Task: estimate the r²SCAN result for the (100) face of Rh2SnTi (I4/mmm) (4.1 Å thick layer).
Answer: vacuum work function 4.45 eV

Q: What does HSEsol give for the (010) face of Pd2Se3 (Pbcn) (13.0 Å thick layer)?
A: The vacuum work function is 5.71 eV.

Task: estimate the GGA-PBEsol result for the (110) face of LaO6OsRb2 (Fm-3m) (12.1 Å thick layer).
Answer: vacuum work function 3.72 eV

Q: What does LDA give for the (010) surface of TiV3 (Cmcm) (8.6 Å film)?
A: The vacuum work function is 4.87 eV.

Task: estimate the SOGGA result for the (11-20) face of CaF2Sr (R-3m) (12.3 Å thick layer).
Answer: vacuum work function 2.32 eV

Q: What does BEEF-vdW give for a thin film exposing the (10-10) face of GeMn2 (approximately 14 Å thick, with Ni on the outermost Mn sites)?
A: The vacuum work function is 4.95 eV.

Q: What does HISS give for the (100) surface of Mn2Fe5Al (I4/mmm) (5.8 Å film) (remark: doubtful)?
A: The vacuum work function is 4.47 eV.

Q: What does GGA-PBEsol give for the (100) surface of ThCuPO (P4/nmm) (7.7 Å film)?
A: The vacuum work function is 3.27 eV.

Q: What does r²SCAN give for the (001) face of Co2Fe3 (I4/mmm) (14.1 Å thick layer)?
A: The vacuum work function is 3.83 eV.

Task: estimate the HSE result for the (10-10) face of CuPd3 (P63/mmc) (9.3 Å thick layer).
Answer: vacuum work function 5.12 eV

Task: estimate the vdW-DF2 result for the (10-10) surface of Mg3ZnAl3 (P63/m) (13.7 Å film).
Answer: vacuum work function 4.02 eV

Task: estimate the HISS result for a thin film exposing the (11-20) face of OZr3 (approximately 11 Å thick, with Sn on the outermost Zr sites) (remark: doubtful: this k-mesh is coarse for a metal).
Answer: vacuum work function 4.94 eV